First-principles data

Crystal & Symmetry & Case & Functional & Remark & Result & measured \\
\hline
cubic Br6CsKU & F-43m & +1.5% biaxial strain in the (111) plane, other dimensions held & DFT-r2SCAN & - & magnetic moment per atom 0.22 Bohr magnetons per atom & - \\
rhombohedral GaNV6 & R-3 & - & DFT-r2SCAN & - & mean density of states in a window of roughly ±0.2 eV centred on EF 0.913 states/eV per atom & - \\
tetragonal Ge2Pd2Y & P4/nmm & - & DFT-r2SCAN & - & cell volume per atom 18.3 Å^3/atom & - \\
TaHf7N4 & P3m1 & +1.6% biaxial strain in the (0001) plane & mBEEF & - & mean density of states in a window of roughly ±0.4 eV centred on EF 0.541 states/eV per atom & - \\
hexagonal GaPdZr & P63/mmc & - & optB88-vdW & - & mean density of states in a window of roughly ±0.2 eV centred on EF 0.534 states/eV per atom & - \\
hexagonal FeNZr2 & P63/mmc & - & TM & - & cell volume per atom 14.7 Å^3/atom & - \\
Ni2PtAl3 & P3m1 & +0.5% biaxial strain in the (10-10) plane & DFT-r2SCAN & - & c 12.15 Å; density 8.083 g/cm^3; average nearest-neighbor distance ⟨dNN⟩ 2.471 Å; minimum first-shell coordination distance d_min of Ni 2.418 Å; first-shell Ni bond distance (max.) 2.785 Å; strain perpendicular to the (10-10) plane -0.489 % & - \\
tetragonal AuMnZn6 & P4/mmm & spins alternating (100) planes & DFT-PBEsol & - & mean density of states in a window of roughly ±0.4 eV centred on EF 0.432 states/eV per atom; highest spin moment of any atom 2.738 Bohr magnetons; E − EFM (FM-initialized reference) 94.81 meV per Mn atom & - \\
tetragonal O6Sr2TiZr & P4/mmm & - & TASK & doubtful & orientationally averaged effective hole mass (harmonic average) 1.338 m_e & - \\
orthorhombic AgCdS4TlZn & Ama2 & - & DFT-HSE06 & - & theoretical E_gap 1.39 eV & - \\
trigonal Ga2In4SSe5 & P3m1 & - & DFT (LDA) & doubtful: it includes the strain energy of another functional's geometry & formation energy -0.50 eV per atom & - \\
Ca2Ag2Ni7Au & Pm & - & DFT-HSE06 & - & mean density of states in a window of roughly ±0.4 eV centred on EF 0.647 states/eV per atom & - \\
tetragonal CaLaZn & I4mm & -0.8% uniaxial strain along [100] & DFT-PBEsol & - & mean density of states in a window of roughly ±0.2 eV centred on EF 0.807 states/eV per atom; mean carrier speed at the Fermi energy 2.946 10⁵ m/s; E_strained − E_unstrained 0.303 meV per atom; axial stress under uniaxial loading (tensile positive) -0.389 GPa & - \\
Ni3Sn-type InTi3 & - & -1% biaxial strain in the (0001) plane & DFT-r2SCAN & - & theoretical E_gap 0.00 eV & - \\
Cu3Al5 & C2/m & at 4 GPa & optB86b-vdW & - & mean density of states in a window of roughly ±0.2 eV centred on EF 0.319 states/eV per atom & - \\
Lu2IrCrO8 & Cmmm & - & DFT-HSE06 & - & highest spin moment of any atom 1.321 Bohr magnetons & - \\
rhombohedral FH6NSi & R3m & - & DFT-r2SCAN & doubtful & orientationally averaged effective hole mass (harmonic average) 5.720 m_e & - \\
tetragonal Ge2In2O7 & P43212 & - & DFT-PBEsol & - & static k value 13.8 & - \\
monoclinic C2Cr2MoW & Pm & - & SevenNet-l3i5 (machine-learned potential) & - & formation energy -0.11 eV per atom & - \\
orthorhombic AlAu3NiPd3 & C222 & - & EAM (force field) & doubtful: it relaxed to a cell whose proportions differ from the given one's by over 8% & bulk modulus K 158 GPa & - \\
tetragonal AgAlGa2La & I-4m2 & - & BEEF-vdW & - & theoretical E_gap 0.00 eV & - \\
tetragonal BCuHgSe4Zn & I-4 & +0.5% uniaxial strain along [100] & DFT-PBEsol & - & cell volume per atom 20.6 Å^3/atom & - \\
Au6In5Bi & R32 & +4.5% uniaxial strain along [1-100], other dimensions held & PET-OMAD-S (machine-learned potential) & - & E_strained − E_unstrained 11.66 meV per atom; axial stress under uniaxial loading (tensile positive) 3.529 GPa & - \\
monoclinic Ag2Ga2S5Zn & Cm & -1% biaxial strain in the (001) plane & DFT-PBEsol & - & E_strained − E_unstrained 1.161 meV per atom; ⟨σ∥⟩ (tension positive) -0.836 GPa & - \\
tetragonal ordered Ge0.5Si0.5O2 & I41md & - & QSGW & - & theoretical direct gap Eg,dir 7.200 eV & - \\
tetragonal Pd2Ti5 & I4/mmm & - & EAM (force field) & doubtful: it relaxed to a cell whose proportions differ from the given one's by over 8% & softest optical mode frequency at q = 0 (negative if unstable) 98.02 cm-1 & - \\
monoclinic CoCr6Nb2NiV2 & P2/m & - & MACE-MPA-0 (machine-learned potential) & - & formation energy -0.03 eV per atom & - \\
trigonal CoPt & P-3m1 & -0.5% biaxial strain in the (0001) plane & DFT-PBEsol & doubtful & MAE per atom (> 0 for easy axis) 0.122 meV per atom; magnetocrystalline anisotropy energy density (positive for an easy axis) 1.505 MJ/m³ & unstrained CoPt (L1_0): magnetic anisotropy constant = 4.9 MJ/m³ (298 K, uniaxial constant Ku) \\
InSeBr & P63mc & - & DFT (LDA) & doubtful: the cell is unstable against strain in DFT & G_Hill 11.43 GPa; Young's modulus (Voigt–Reuss–Hill average) 30.14 GPa; C11 67.99 GPa; C12 37.45 GPa; C13 12.44 GPa; C33 27.29 GPa & - \\
monoclinic Cd5O12V4 & C2/c & on the lattice of V4Mn5O12 & DFT-HSE06 & - & highest spin moment of any atom 1.613 Bohr magnetons & - \\
orthorhombic CdO4Se & Pmn21 & - & DFT-r2SCAN & - & theoretical direct gap Eg,dir 2.893 eV & - \\
C6H5BrN2 & P-1 & - & HISS & doubtful & conduction-band effective mass 6.68 m_e & - \\